Simulation summary

crystal, space group, case, functional, remark, result, measured
Zn₄Mg₂SSe₅, "P3m1, trigonal", -, SOGGA, -, formation energy -0.79 eV per atom, -
TiHfGe₄(110) surface, "C2/m, monoclinic", thickness t = 11.8 Å, DFT-PBEsol, -, density of states within about 0.2 eV of the Fermi level 0.662 states/eV per atom, -
IrV₂C(11-20) surface, "R3m, rhombohedral", thickness t = 5.6 Å, SevenNet-0 (machine-learned potential), -, surface energy 2.89 J/m², -
In₂CuNi₂, "P-3m1, trigonal", -, DFT-HSE06, doubtful: it includes the strain energy of another functional's geometry, formation energy -0.08 eV per atom, -
Ni₃PtCo₂(010) surface, "Amm2, orthorhombic", thickness t = 6.4 Å, DFT-HSE06, "doubtful: the run may have ended in a false, metastable or unconverged electronic or spin state", magnetic moment 1.20 μB per atom, -
ferroelectric TaLiO₃, -, "silicon substituting for oxygen, substitution level 1/24", DFT-HSE06, doubtful: a label or description may not fit the structure that was computed, mean distance from the doped site to its 4 nearest neighbours 2.247 Å, -
Pt₂YCa, "P4/mmm, tetragonal", -, DFT-PBEsol, -, density of states within about 0.4 eV of the Fermi level 0.418 states/eV per atom, -
Ga₇MgBa₂, "P-4m2, tetragonal", "silver substituting for magnesium, substitution level 1/4", DFT-HSE06, -, density of states within about 0.4 eV of the Fermi level 0.257 states/eV per atom, -
Ba3In4Ge2, C2/m, "neutral In interstitial, 27-atom cell", HSE12s, -, density of states within about 0.4 eV of the Fermi level 0.359 states/eV per atom, -
RbCrC2O6, R-3, "neutral C interstitial, 40-atom cell", r²SCAN+rVV10, -, net spin moment of the cell 12 μB; largest spin moment on one atom 2.568 μB, -
Zn₂Pd₈Pt, "C2/m, monoclinic", -, DFT-r2SCAN, -, shortest distance between two atoms 2.705 Å, -
PbGe₂Si₅, "Fmm2, orthorhombic", -, DFT-r2SCAN, -, hole mass (harmonic mean over directions) 0.145 m_e; median energy of the optical transitions 3.569 eV, -
ZrTaCSn, P-3m1, -, DFT-PBEsol, without LO-TO splitting, highest zone-center phonon 649 cm⁻¹, -
Ga₂In₂S₃Te, "P3m1, trigonal", "neutral tellurium antisite on the sulfur site (site 3 of 3), 32-atom supercell, elemental reference states", rVV10, -, formation energy 0.62 eV, -
TaMo2Si4, Amm2, -, DFT (LDA), doubtful: it includes the strain energy of another functional's geometry, energy of mixing from Mo3Si4 and Ta3Si4 in the I4/mmm structure -5.312 meV/atom, -
GaSb, -, "vanadium substituting for gallium, substitution level 1/16", DFT-HSE06, -, calculated widest gap near the Fermi level 0.900 eV; calculated gap between filled and empty levels 0.900 eV; net spin moment of the cell 2 μB; largest spin moment on one atom 2.191 μB, "undoped GaSb (sphalerite, F-43m): band gap = 0.72 eV (at Γ)"